CuIrNiAl in R3m, no. 160; SevenNet-l3i5 (machine-learned potential) (remark: without LO-TO splitting); highest zone-center phonon frequency 344 cm-1
Zn2GaIn3O8 in R-3m, no. 166, +2.4% biaxial strain in (0001), no Poisson relaxation; DFT-PBEsol; calculated band gap 1.21 eV
Al3P2As in P3m1, no. 156; mBJ; hole mass (harmonic mean over directions) 0.383 m_e
Na2PdC2 in P-3m1, no. 164, +2.4% equibiaxial strain in (0001); WC; energy relative to the unstrained cell 4.293 meV/atom; mean in-plane stress, positive in tension 1.516 GPa